DFT results

1. low-density a-InGaZnO4 (ρ = 5.24 g/cm³), O atom (bonded to 2 In and 2 Zn; 2.65 Å from the defect) at interstitial H (charge -1; as H on metal; nearest metals In at 1.8 Å, Zn at 2.0 Å, Zn at 2.4 Å, Zn at 2.5 Å and In at 3.2 Å): r2SCAN (remark: not checked against measurements; a learned potential made the glass; usually not the lowest form at this charge; without the cell's charged background, about 0.2 eV higher per unit of positive charge; with the core hole its sign may differ) initial-state O 1s core-level binding energy shift relative to the O average in the defect-free film -0.02 eV, initial-state ΔBE(O 1s) vs. the same atom without the defect -0.36 eV
2. amorphous In-Ga-O with In:Ga = 1:1, O atom (bonded to 1 In and 2 Ga; 3.12 Å from the defect) at an O vacancy (charge 0; the missing O was bonded to 2 In and 1 Ga; nearest metals Ga at 1.5 Å, In at 1.7 Å, In at 2.7 Å, Ga at 3.1 Å and Ga at 3.2 Å): r2SCAN (remark: not checked against measurements; a learned potential made the glass; with the core hole its sign may differ) initial-state O 1s core-level binding energy shift relative to the O average in the defect-free film 0.29 eV, initial-state ΔBE(O 1s) vs. the same atom without the defect 0.23 eV
3. amorphous In-Ga-O with In:Ga = 1:2, O atom (bonded to 1 In and 2 Ga; 3.56 Å from the defect) at interstitial H (charge -1; as a hydroxyl; nearest metals In at 2.4 Å, In at 2.7 Å, In at 2.7 Å, In at 2.8 Å and In at 3.0 Å): r2SCAN (remark: not checked against measurements; a learned potential made the glass; it may ionize in a larger cell; metals trap two of the electrons, and in HSE06 such forms are almost never as stable as charge +1; includes a lasting rearrangement of the glass; without the cell's charged background, about 0.2 eV higher per unit of positive charge; with the core hole its sign may differ) initial-state O 1s core-level binding energy shift relative to the O average in the defect-free film 0.57 eV, initial-state ΔBE(O 1s) vs. the same atom without the defect -0.04 eV
4. amorphous In-Ga-Zn oxide (In:Ga:Zn = 2:1:1), O atom (bonded to 3 In and 1 Ga; 3.41 Å from the defect) at an O vacancy (charge +2; the missing O was bonded to 3 In and 1 Zn; nearest metals In at 2.2 Å, In at 2.2 Å, In at 2.4 Å, Zn at 2.9 Å and In at 3.6 Å): r2SCAN (remark: not checked against measurements; a learned potential made the glass; includes a lasting rearrangement of the glass; without the cell's charged background, about 0.2 eV higher per unit of positive charge; with the core hole its sign may differ) initial-state O 1s core-level binding energy shift relative to the O average in the defect-free film 0.50 eV, initial-state ΔBE(O 1s) vs. the same atom without the defect 0.28 eV
5. amorphous In-Ga-Zn oxide (In:Ga:Zn = 3:1:2), O atom (bonded to 1 In, 1 Ga and 2 Zn; 2.79 Å from the defect) at an O vacancy holding two H (charge +2; as one H on metal and a hydroxyl; the missing O was bonded to 1 In, 1 Ga and 2 Zn; nearest metals Zn at 1.7 Å, Ga at 2.0 Å, Zn at 2.1 Å, In at 3.0 Å and Ga at 3.4 Å): r2SCAN (remark: not checked against measurements; a learned potential made the glass; includes a lasting rearrangement of the glass; without the cell's charged background, about 0.2 eV higher per unit of positive charge; with the core hole its sign may differ) initial-state O 1s core-level binding energy shift relative to the O average in the defect-free film 0.53 eV, initial-state ΔBE(O 1s) vs. the same atom without the defect 0.05 eV
6. amorphous 1:1:2 indium-gallium-zinc oxide, O atom (bonded to 1 In and 3 Zn; 3.85 Å from the defect) at an O vacancy holding one H (charge -1; as H on metal; the missing O was bonded to 1 In and 2 Zn; nearest metals Zn at 1.9 Å, Zn at 2.3 Å, Zn at 2.9 Å, In at 2.9 Å and Zn at 3.3 Å): r2SCAN (remark: not checked against measurements; a learned potential made the glass; it may ionize in a larger cell; metals trap two of the electrons, and in HSE06 such forms are almost never as stable as charge +1; includes a lasting rearrangement of the glass; without the cell's charged background, about 0.2 eV higher per unit of positive charge; with the core hole its sign may differ) initial-state O 1s core-level binding energy shift relative to the O average in the defect-free film 0.78 eV, initial-state ΔBE(O 1s) vs. the same atom without the defect 0.28 eV
7. amorphous 1:2:1 indium-gallium-zinc oxide, O atom (bonded to 1 In, 2 Ga and 1 Zn; 2.64 Å from the defect) at interstitial H (charge +1; as a hydroxyl; nearest metals Ga at 2.4 Å, Ga at 2.4 Å, Zn at 2.4 Å, Ga at 2.7 Å and Zn at 2.9 Å): r2SCAN (remark: not checked against measurements; a learned potential made the glass; without the cell's charged background, about 0.2 eV higher per unit of positive charge; with the core hole its sign may differ) initial-state O 1s core-level binding energy shift relative to the O average in the defect-free film 0.34 eV, initial-state ΔBE(O 1s) vs. the same atom without the defect 0.18 eV
8. amorphous In-Zn-O with In:Zn = 1:5, O atom (bonded to 1 In and 3 Zn; 3.65 Å from the defect) at an O vacancy (charge 0; the missing O was bonded to 4 Zn; nearest metals Zn at 1.7 Å, Zn at 1.9 Å, Zn at 2.1 Å, Zn at 2.8 Å and Zn at 2.9 Å): r2SCAN (remark: not checked against measurements; a learned potential made the glass; it may ionize in a larger cell; with the core hole its sign may differ) initial-state O 1s core-level binding energy shift relative to the O average in the defect-free film 0.18 eV, initial-state ΔBE(O 1s) vs. the same atom without the defect -0.07 eV
9. amorphous 10:1:1 indium-gallium-zinc oxide, O atom (bonded to 3 In and 1 Zn; 2.90 Å from the defect) at interstitial H (charge +1; as a hydroxyl; nearest metals In at 2.5 Å, In at 2.6 Å, Zn at 2.8 Å, In at 3.1 Å and Ga at 3.3 Å): r2SCAN (remark: not checked against measurements; a learned potential made the glass; without the cell's charged background, about 0.2 eV higher per unit of positive charge; with the core hole its sign may differ) initial-state O 1s core-level binding energy shift relative to the O average in the defect-free film -0.19 eV, initial-state ΔBE(O 1s) vs. the same atom without the defect 0.11 eV
10. amorphous 2:1:2 indium-gallium-zinc oxide, O atom (bonded to 3 In and 1 Ga; 3.79 Å from the defect) at interstitial H (charge -1; as a hydroxyl; nearest metals Ga at 2.3 Å, In at 2.4 Å, Zn at 2.7 Å, In at 2.7 Å and Zn at 2.8 Å): r2SCAN (remark: not checked against measurements; a learned potential made the glass; it may ionize in a larger cell; metals trap two of the electrons, and in HSE06 such forms are almost never as stable as charge +1; without the cell's charged background, about 0.2 eV higher per unit of positive charge; with the core hole its sign may differ) initial-state O 1s core-level binding energy shift relative to the O average in the defect-free film 0.01 eV, initial-state ΔBE(O 1s) vs. the same atom without the defect -0.15 eV
11. HfO2/Ga-terminated GaAs(001), model's only O atom bonded to three Hf and one Ga in the amorphous HfO2 in a stack: PBEsol on HSE06 geometries (remark: atoms' shifts narrowly missed their lab check; one small model of the interface) initial-state XPS shift of the O 1s line relative to its mean position within the amorphous HfO2 0.33 eV
12. amorphous In-Ga-Zn oxide (In:Ga:Zn = 1:3:2), O vacancy holding two H (charge +2): r2SCAN (remark: not checked against measurements; a learned potential made the glass; without the cell's charged background, about 0.2 eV higher per unit of positive charge; with the core hole its sign may differ; some sites include a lasting rearrangement of the glass) initial-state O 1s core-electron binding energy shift (ΔCEBE) from the same atoms in the defect-free host, averaged over non-hydroxyl O within 4 Å of the defect, mean of 6 sites sampled 0.23 eV, initial-state O 1s BE shift (avg. over non-OH O within 4 Å of the defect vs. same atoms without it, min. of 6 sites) 0.11 eV, maximum over 6 defect sites of the mean initial-state O 1s core-level binding-energy shift of non-hydroxyl O atoms within 4 Å of the defect, relative to the same atoms without the defect 0.34 eV
13. amorphous 3:1:1 indium-gallium-zinc oxide, O atom (bonded to 3 In and 1 Ga; 2.97 Å from the defect) at an O vacancy holding two H (charge 0; as two H on metals; the missing O was bonded to 2 In and 2 Zn; nearest metals Zn at 1.9 Å, In at 2.2 Å, Zn at 2.5 Å, In at 2.5 Å and Zn at 3.0 Å): r2SCAN (remark: not checked against measurements; a learned potential made the glass; with the core hole its sign may differ) initial-state O 1s core-level binding energy shift relative to the O average in the defect-free film -0.08 eV, initial-state ΔBE(O 1s) vs. the same atom without the defect 0.06 eV